First-principles data

When the gas-phase reaction WCl5 + Si(OSiH3)3 → WCl4 + SiCl(OSiH3)3 (second reactant: a molecular model of an E′ centre, which is a threefold Si with an unpaired electron; surface modeled: silica) is calculated with PBE0-D3(BJ)//ωB97X-D3(BJ) (remark: not checked against measurements; strong spin-orbit coupling is left out), the ΔrH(298 K) is -232.9 kJ mol⁻¹.
When the gas-phase proton-transfer reaction BHCl2 + H2 → BH2Cl + HCl is calculated with PW6B95-D3(BJ)//ωB97X-D3(BJ), the ΔrH(298 K) is 80.6 kJ mol⁻¹.
We ran PW6B95-D3(BJ)//ωB97X-D3(BJ) on gas-phase ligand exchange between Nb(CH3)Cl4 and Al(CH3)3 to form Nb(CH3)2Cl3 and Al(CH3)2Cl (remark: not checked against measurements) and found that its ΔrH(298 K) is -40.4 kJ mol⁻¹.
We ran ωB97M-V//ωB97X-D3(BJ) on the gas-phase insertion Ta(CH3)3Cl2 + GeH2 → Ta(GeH2Cl)(CH3)3Cl (remark: this method missed its lab check on transition metals' reaction enthalpies; the bond is only partly broken in the product) and found that its ΔrH(298 K) is -100.8 kJ mol⁻¹, its ΔrG(100 °C, 1 bar) is -31.9 kJ mol⁻¹, its ΔrG(200 °C, 1 bar) is -14.3 kJ mol⁻¹, its ΔrG(300 °C, 1 bar) is 3.1 kJ mol⁻¹ and its ΔrG(400 °C, 1 bar) is 20.2 kJ mol⁻¹.
We ran PW6B95-D3(BJ)//ωB97X-D3(BJ) on the gas-phase protolysis Ru(C2H5)Cp(CO)2 + HBr → RuCpBr(CO)2 + C2H6 (remark: the same calculation in ωB97M-V missed its lab check on transition metals' reaction enthalpies) and found that its ΔrH(298 K) is -126.8 kJ mol⁻¹.
When the gas-phase protolysis Ta(CH3)3Cl2 + HI → Ta(CH3)3ClI + HCl is calculated with CCSD(T)//ωB97X-D3(BJ) (remark: the same calculation in ωB97M-V missed its lab check on transition metals' reaction enthalpies), the ΔrH(298 K) is 17.2 kJ mol⁻¹.
We ran ωB97M-V//ωB97X-D3(BJ) on the gas-phase oxygen transfer IrH(CO)3 + N2O → IrH(O)(CO)3 + N2 (remark: this method missed its lab check on transition metals' reaction enthalpies; a species has a lower, rearranged form) and found that its ΔrH(298 K) is -75.0 kJ mol⁻¹, its ΔrG(100 °C, 1 bar) is -74.1 kJ mol⁻¹, its ΔrG(200 °C, 1 bar) is -73.9 kJ mol⁻¹, its ΔrG(300 °C, 1 bar) is -73.7 kJ mol⁻¹ and its ΔrG(400 °C, 1 bar) is -73.5 kJ mol⁻¹.
When the homogeneous gas reaction in which CuI oxidatively adds CH4 to afford CuH(CH3)I is calculated with CCSD(T)//ωB97X-D3(BJ) (remark: the same calculation in ωB97M-V missed its lab check on transition metals' reaction enthalpies; a large T1 diagnostic; a species has a lower, rearranged form; a species is a high-lying triplet, not what would really form), the ΔrH(298 K) is 272.0 kJ mol⁻¹.
When gas-phase ligand exchange between TaHI4 and AlH3 to form TaH2I3 and AlH2I is calculated with PW6B95-D3(BJ)//ωB97X-D3(BJ) (remark: not checked against measurements), the ΔrH(298 K) is -11.0 kJ mol⁻¹.
We ran CCSD(T)//PBE0-D3(BJ) on the gas-phase reaction CH3CH2NCH2 → C2H5 + CH2N and found that its ΔrH(298 K) is 303.9 kJ mol⁻¹.
When the gas-phase proton-transfer reaction IrCl3 + N2H4 → Ir(NH2NH)Cl2 + HCl is calculated with PBE0-D3(BJ)//ωB97X-D3(BJ) (remark: the same calculation in ωB97M-V missed its lab check on transition metals' reaction enthalpies; strong spin-orbit coupling is left out), the ΔrH(298 K) is -68.7 kJ mol⁻¹.
We ran r2SCAN-D4//ωB97X-D3(BJ) on gas-phase ligand exchange between Ti(CH3)Cl3 and SiH(CH3)3 to form TiHCl3 and Si(CH3)4 (remark: not checked against measurements) and found that its ΔrH(298 K) is 20.2 kJ mol⁻¹.
When the gas-phase ligand exchange HfH3I + AlH3 → HfH4 + AlH2I is calculated with CCSD(T)//ωB97X-D3(BJ) (remark: not checked against measurements), the ΔrH(298 K) is 57.7 kJ mol⁻¹.
We ran PW6B95-D3(BJ)//ωB97X-D3(BJ) on the gas-phase addition MoO2Br2 + SiCl(CH3)3 → MoO(Si(CH3)3(O))Br2Cl (remark: not checked against measurements) and found that its ΔrH(298 K) is -35.6 kJ mol⁻¹.
When the gas-phase protolysis Al(C2H5)F2 + HF → AlF3 + C2H6 is calculated with CCSD(T)//ωB97X-D3(BJ), the ΔrH(298 K) is -174.6 kJ mol⁻¹.
When the gas-phase proton-transfer reaction Ta(NH2)2I3 + NH3 → Ta(NH2)3I2 + HI is calculated with CCSD(T)//ωB97X-D3(BJ) (remark: the same calculation in ωB97M-V missed its lab check on transition metals' reaction enthalpies), the ΔrH(298 K) is 40.8 kJ mol⁻¹.
We ran PW6B95-D3(BJ)//ωB97X-D3(BJ) on the homogeneous gas reaction in which PtCl2(CO) oxidatively adds H2S to afford PtH(SH)Cl2(CO) (remark: the same calculation in ωB97M-V missed its lab check on transition metals' reaction enthalpies; a species has a lower, rearranged form) and found that its ΔrH(298 K) is -19.4 kJ mol⁻¹.
We ran r2SCAN-D4//ωB97X-D3(BJ) on gas-phase CrO2Cl2 + (CH3)3CNH2 ⟶ CrO2((CH3)3CNH)Cl + HCl (remark: the same calculation in ωB97M-V missed its lab check on transition metals' reaction enthalpies) and found that its ΔrH(298 K) is -9.3 kJ mol⁻¹.
We ran ωB97M-V//ωB97X-D3(BJ) on the gas-phase proton-transfer reaction RhClF2 + HF → RhF3 + HCl (remark: this method missed its lab check on transition metals' reaction enthalpies) and found that its ΔrH(298 K) is 80.7 kJ mol⁻¹, its ΔrG(100 °C, 1 bar) is 78.5 kJ mol⁻¹, its ΔrG(200 °C, 1 bar) is 78.1 kJ mol⁻¹, its ΔrG(300 °C, 1 bar) is 77.8 kJ mol⁻¹ and its ΔrG(400 °C, 1 bar) is 77.5 kJ mol⁻¹.
When the gas-phase ligand exchange Sn(CH3)Cl3 + Al(CH3)3 → Sn(CH3)2Cl2 + Al(CH3)2Cl is calculated with PW6B95-D3(BJ)//ωB97X-D3(BJ) (remark: not checked against measurements), the ΔrH(298 K) is -82.0 kJ mol⁻¹.
We ran PBE0-D3(BJ)//ωB97X-D3(BJ) on the gas-phase ligand exchange ScCp2Cl + Al(CH3)3 → Sc(CH3)CpCl + Al(CH3)2Cp (remark: not checked against measurements) and found that its ΔrH(298 K) is 141.8 kJ mol⁻¹.
We ran ωB97M-V//ωB97X-D3(BJ) on the gas-phase protolysis MoH2(EtCp)2 + N2H4 → MoH2(NH2NH)(EtCp) + EtCpH (EtCpH: 1-ethylcyclopentadiene) (remark: this method missed its lab check on transition metals' reaction enthalpies) and found that its ΔrH(298 K) is 144.0 kJ mol⁻¹, its ΔrG(100 °C, 1 bar) is 132.4 kJ mol⁻¹, its ΔrG(200 °C, 1 bar) is 128.7 kJ mol⁻¹, its ΔrG(300 °C, 1 bar) is 125.0 kJ mol⁻¹ and its ΔrG(400 °C, 1 bar) is 121.2 kJ mol⁻¹.
We ran ωB97M-V//ωB97X-D3(BJ) on the gas-phase ligand exchange Ru(CH3)Cp(CO)2 + AlCl3 → Ru(CH3)Cl(CO)2 + AlCpCl2 (remark: not checked against measurements) and found that its ΔrH(298 K) is 175.9 kJ mol⁻¹, its ΔrG(100 °C, 1 bar) is 158.5 kJ mol⁻¹, its ΔrG(200 °C, 1 bar) is 154.1 kJ mol⁻¹, its ΔrG(300 °C, 1 bar) is 149.7 kJ mol⁻¹ and its ΔrG(400 °C, 1 bar) is 145.3 kJ mol⁻¹.
When the gas-phase ligand exchange MoH2(O)Cl2 + BH3 → MoH3(O)Cl + BH2Cl is calculated with CCSD(T)//ωB97X-D3(BJ) (remark: not checked against measurements), the ΔrH(298 K) is -11.5 kJ mol⁻¹.
We ran r2SCAN-D4//ωB97X-D3(BJ) on the formation of ScBr2 and GeH3Br from ScBr3 and GeH3 via gas-phase abstraction (remark: the same calculation in ωB97M-V missed its lab check on transition metals' reaction enthalpies) and found that its ΔrH(298 K) is 106.6 kJ mol⁻¹.
When the gas-phase protolysis Zr(OH)2Cl2 + H2O → Zr(OH)3Cl + HCl is calculated with PBE0-D3(BJ)//ωB97X-D3(BJ) (remark: the same calculation in ωB97M-V missed its lab check on transition metals' reaction enthalpies), the ΔrH(298 K) is 34.8 kJ mol⁻¹.
We ran r2SCAN-D4//ωB97X-D3(BJ) on gas-phase ligand exchange between PtCl2(CO)2 and GeH4 to form PtHCl(CO)2 and GeH3Cl (remark: not checked against measurements) and found that its ΔrH(298 K) is -34.9 kJ mol⁻¹.
When the gas-phase insertion pathway from Ti(CH3)Cl3 + SiCl2 to Ti(SiCl3)(CH3)Cl2 is calculated with PW6B95-D3(BJ)//ωB97X-D3(BJ) (remark: the same calculation in ωB97M-V missed its lab check on transition metals' reaction enthalpies), the ΔrH(298 K) is -55.6 kJ mol⁻¹.
We ran r2SCAN-D4//ωB97X-D3(BJ) on the gas-phase ligand exchange MoOCl4 + GeH4 → MoH(O)Cl3 + GeH3Cl (remark: not checked against measurements) and found that its ΔrH(298 K) is 3.1 kJ mol⁻¹.
We ran PW6B95-D3(BJ)//ωB97X-D3(BJ) on the homogeneous gas reaction in which PtCl2(CO)2 oxidatively adds HBr to afford PtHBrCl2(CO)2 (remark: the same calculation in ωB97M-V missed its lab check on transition metals' reaction enthalpies) and found that its ΔrH(298 K) is 95.4 kJ mol⁻¹.
We ran CCSD(T)//ωB97X-D3(BJ) on the gas-phase protolysis Ga(CH3)2Cl + HCl → Ga(CH3)Cl2 + CH4 and found that its ΔrH(298 K) is -121.1 kJ mol⁻¹.
When the gas-phase ligand metathesis Sb(N(CH3)2)3 + Si2H6 → SbH(N(CH3)2)2 + CH3N(CH3)SiH2SiH3 is calculated with r2SCAN-D4//ωB97X-D3(BJ) (remark: not checked against measurements), the ΔrH(298 K) is -22.3 kJ mol⁻¹.